{"formula": "HfScB₃(010) surface", "sg": "Cmcm, No. 63", "xc": "r2SCAN", "E_surf [J/m²]": 1.93}
{"formula": "NH4Cu3W2S8", "sg": "R3m", "xc": "HSE06+D3", "magnetization M [Bohr magnetons per atom]": 0.00}
{"formula": "Ir₄Cu₄BiBa₇O₂₄", "sg": "P4₂, No. 77", "xc": "r2SCAN+U", "highest magnetic moment on any atom [Bohr magnetons]": 1.11, "μ_0M_s [T]": 0.00, "energy of the lowest non-ferromagnetic order relative to the ferromagnetic state [meV per magnetic atom]": -15}
{"formula": "FeMn₂Nb₂Si", "sg": "Cmcm, No. 63", "xc": "r2SCAN", "magnetization M [Bohr magnetons per atom]": 0.00}